Computed values

crystal; space group; system; method; remark; result
antipolar orthorhombic (Pbca) Hf0.5Zr0.5O2 with Al on 12.5% of the cation sites and compensating vacancies on 3.12% of the O sites; -; clamped to the polar phase's (111) plane at -2% biaxial strain, in its own lowest orientation, one quasi-random Hf14Zr14Al4O62 cell; r2SCAN+rVV10; not checked against measurements; "smallest of the three pseudocubic lattice parameters 4.953 angstrom; intermediate pseudo-cubic cell parameter 5.004 angstrom; longest edge of the pseudocubic cell 5.174 angstrom"
breaking of the Al-N bond in [Al(OH)3-NH2]⁻ (a model cluster for AlN under alkaline conditions) by HF in aqueous solution; -; 3 further explicit waters, etchant at 1 mol/L, a path on which the metal first binds the new group; ωB97M-V/SMD//B3LYP-D4; "this method missed its lab check; the change with temperature is unreliable; the metal has fewer neighbors than in many solids, so may react far more easily than its film; the metal may hold too few waters; ωB97M-V's barriers on metals are below measured ones"; Gibbs free energy of activation ΔG‡ at 80 °C for the greatest climb from the reactants or any previously reached minimum 12.0 kJ mol⁻¹
Ta; P42/mnm; zinc interstitial (Zn_i); PBEsol on r2SCAN geometries; not checked against measurements; solution energy of Zn relative to bulk Zn 2.81 eV
gaseous SiF(NMe2); -; name: (dimethylamido)fluorosilicon; G0W0@ωB97X-D3(BJ)//ωB97X-D3(BJ); -; "ionization energy of occupied level 7, counted from the highest, degenerate levels grouped 16.0 eV; ionization energy of occupied level 8, counted from the highest, degenerate levels grouped 16.1 eV; ionization energy of occupied level 9, counted from the highest, degenerate levels grouped 16.8 eV; ionization energy of occupied level 10, counted from the highest, degenerate levels grouped 17.9 eV"
Si–C scission (cluster: Si(OH)F2-CH3, model for: low-k SiCOH, etchant: aq. HF with H3O⁺); -; 3 further explicit waters, etchant at 1 mol/L, its parts already together, an alternative to the lowest path found, associative path; r2SCAN-D4/SMD//B3LYP-D4; this method missed its lab check; Gibbs free energy of activation ΔG‡ at 25 °C for the greatest climb from the reactants or any previously reached minimum 138.5 kJ mol⁻¹
wurtzite AlN; P63mc; Re on Al's site, charge +2, spin 1, about C3v symmetry, nucleus: Al with 4 N at 1.85 to 1.97 Å, 3.05 Å from the atom with the most spin, mean of 3 alike; PBEsol on HSE06 geometries; -; "²⁷Al quadrupolar coupling constant 10.1 MHz; spin-up minus spin-down electron count in the atom's Voronoi cell 0.014 electrons"
bare (110)-oriented molybdenum surface; -; N atom (bonded to 2 C and Zr) of intact adsorbed Zr(NEtMe)4, coverage 0.65 per nm²; r2SCAN on r2SCAN+rVV10 geometries; "the hole is probably overscreened in this small cell; a charge-transfer final state, so the main line may lie higher"; "Bader charge of N with the core hole (hole charge included) -1.20 e; Bader electrons gained by the adsorbate upon core-hole creation (overestimates the charge transfer) 0.71"
amorphous In-Zn-O with In:Zn = 5:1; -; mean spectrum of 56 random O atoms, defect-free, 1 eV broadening, energy scale calibrated to ZnO's measured peak; r2SCAN with a full core hole; "not checked against measurements; a learned potential made the glass"; "O K-edge absorption intensity at the top of peak 1 of 2 (as a cross section) 0.98 Mb; O K-edge XANES peak height (absolute cross section, 2nd of 2 peaks) 0.68 Mb"
chlorinated α-Al2O3(0001) with terminal Cl at 5.1 nm⁻² and bridging OH at 5.1 nm⁻²; -; reaction O-H* + SiH2(NEt2)2 → O-SiH2(NEt2)* + HNEt2 (first ligand exchange), 1.37 nm² cell; r2SCAN+rVV10; not checked against measurements; "pre-reaction adsorption energy, negative when bound -0.51 eV; ΔE_rxn from the separated reactants to the separated products 0.41 eV; reaction energy at the most stable site found, from separated reactants to separated products -0.32 eV; reaction energy excluding product desorption (separated reactants to adsorbed products) 0.06 eV; product desorption energy 0.35 eV"
amorphous Al2O3 film on amorphous InGaZnO4; -; "Ga atom (bonded to 5 O at 1.86 to 2.00 Å; 2.7 Å from the defect's centre; 0.8 Å into the amorphous InGaZnO4 from the interface) at an O vacancy with added S (charge +6; 2.3 Å into the amorphous InGaZnO4 from the interface) in a stack"; HSE06; "one small model of the interface; includes a wider rearrangement of the stack; an unsure alignment; atoms move off their sites; the passivant doesn't stay bonded at the defect"; net charge on Ga from ground-state IAO population analysis 1.13 e
SiH2Cl2* → SiHCl2* + H* over Si-terminated tetragonal WSi2(112) in the presence of 9.6 CO per nm²; -; 1.24 nm² cell; r2SCAN+rVV10//rev-vdW-DF2; "the same calculation in rev-vdW-DF2 missed its lab check on clean surfaces' barriers; the layer has a lower arrangement that the search missed; the surface itself rearranges; counts from the reactant's rearranged layer; the top may be too high, as its layer is in a higher form than the reactant's; the search may have missed a lower arrangement of the layer; may include a further rebuilding of the surface; the layer is metastable; only an estimate, as no saddle converged; it binds differently on the clean surface"; change in transition-state energy from the clean surface, with both energies relative to the gas 1.47 eV
amorphous In-Zn oxide (In:Zn = 1:1); -; "O atom (bonded to 4 In; 3.24 Å from the defect) at an O vacancy (charge +2; the missing O was bonded to 2 In and 2 Zn; nearest metals Zn at 2.4 Å, In at 2.5 Å, Zn at 2.7 Å, In at 2.8 Å and Zn at 2.9 Å)"; LAK on r2SCAN geometries; "such values missed their lab check; a learned potential made the glass"; ¹⁷O C_Q -1.65 MHz